Simulation summary

beta-CoAl, [110], [001] shear strain component = +1.2% by HSE06 hybrid DFT → softest optical mode frequency at q = 0 (negative if unstable) 332.5 cm-1
PtCuZn [I4mm] by DFT (PBEsol) → softest optical mode frequency at q = 0 (negative if unstable) 146.5 cm-1
SnGe5N8 [F-43m], -1.6% biaxial strain in the (001) plane by r2SCAN meta-GGA → softest optical mode frequency at q = 0 (negative if unstable) 150.4 cm-1, κ_l,avg (300 K) 34.27 W/(m·K), κ_L perpendicular to c at 300 K 33.94 W/(m·K), c-axis lattice thermal conductivity at 300 K 34.92 W/(m·K), average κ_L at 300 K (isotopically pure) 36.11 W/(m·K)
Zn2SeS [R3m] by r2SCAN meta-GGA (remark: doubtful: the cell may not be fully relaxed) → softest optical mode frequency at q = 0 (negative if unstable) -97.47 cm-1
CdPb3SSeTe2 [Cm] by r2SCAN meta-GGA → hole effective mass m_h* harmonically averaged over directions 0.150 m_e
Sc2NbZn [P4/mmm], -3.6% biaxial strain in the (100) plane by HSE06 hybrid DFT → calculated VBM–CBM gap 0.00 eV
NaCd2AlSe3S [Cm] by DFT (PBEsol) (remark: doubtful) → hole effective mass m_h* harmonically averaged over directions 0.693 m_e
CaCdH2O2F2 [Pm] by HSE06+BSE → lowest direct exciton binding energy 1.115 eV, first bright exciton energy E_X 3.944 eV, index of refraction n at a wavelength of 589 nm accounting for electron-hole attraction 1.652
SnHg2Zn2Te5 [R3m] by PET-MAD-S 1.6 (machine-learned potential) → elastic modulus C44 6.40 GPa, ν_H 0.366, longitudinal sound velocity v_l (polycrystalline) 2.886 km s⁻¹, isotropic aggregate V_S 1.327 km s⁻¹, Debye temperature from elastic wave velocities 137.2 K
Sr3As2 [P-3m1] by PET-OMAD-S (machine-learned potential) → polycrystalline shear modulus in the Voigt-Reuss-Hill approximation 15.20 GPa, Young's modulus (Voigt–Reuss–Hill average) 39.48 GPa, elastic modulus C11 64.74 GPa, elastic modulus C12 28.24 GPa, elastic modulus C13 29.48 GPa, elastic modulus C33 28.35 GPa
Ca3PBrI2 [Pm] by DFT (PBEsol) (remark: doubtful: it relaxed to a cell whose proportions differ from the given one's by over 8%) → formation energy -1.58 eV/atom
Mg2PbZnSe4 [I-42m], fixed Mg2HgZnSe4 cell by DFT (PBEsol) → calculated VBM–CBM gap 1.15 eV